DFT results

At the DFT (PBEsol) level, a neutral V_Tl center (site 2 of 2) in Br4InRbTl2 in P2/m (32-atom cell, μi = μi(pure element)) shows a formation enthalpy of 1.45 eV.
At the r2SCAN meta-GGA level, a neutral V_La center in GaLaPd in P-6m2 (36-atom cell, μi = μi(pure element)) (remark: doubtful) shows a formation enthalpy of 3.93 eV.
At the DFT (PBEsol) level, a neutral V_N center in alpha-Cl3NY2 (24-atom cell, μi = μi(pure element)) shows a formation enthalpy of 4.73 eV.
According to r2SCAN meta-GGA, a neutral Au-on-Hf antisite in Hf4AuS8 in I-4m2 (26-atom cell, from the pure elements) has a formation enthalpy of 4.90 eV.
At the PET-MAD-S 1.6 (machine-learned potential) level, a neutral Li interstitial in Al3N2As in P3m1 (36-atom cell, from the pure elements) shows a formation enthalpy of 1.54 eV.
At the TM level, a neutral V_Bi center in Bi2SbSr4 in I-42d (28-atom cell, μi = μi(pure element)) (remark: doubtful: it includes the strain energy of another functional's geometry) shows a formation enthalpy of 0.80 eV.
According to WC, a neutral Tl vacancy in Rb2NaTlF6 in Fm-3m (40-atom cell, from the pure elements) (remark: doubtful: it includes the strain energy of another functional's geometry) has a formation enthalpy of 10.45 eV.
At the DFT (PBEsol) level, a neutral Ti-on-Al antisite (next to 3 Al, 12 Co and 1 Ti) in TiNbCo8Al2 in P3m1 (36-atom cell, from the pure elements) shows a formation enthalpy of -0.58 eV.